DFT results

HSE06 predicts that orthorhombic CaPbO3 has a magnetic moment per atom of 0.00 μ_B/atom.

r²SCAN gives Y16CuW7O48 in P1 (remark: the magnetic order is undecided) a magnetic moment per atom of 0.01 μ_B/atom.

r2SCAN+rVV10 gives Sb3Te2S in P-3m1 a magnetic moment per atom of 0.00 μ_B/atom.

r²SCAN gives CeRhGa in Pnma (remark: the magnetic order is undecided) a magnetic moment per atom of 0.30 μ_B/atom.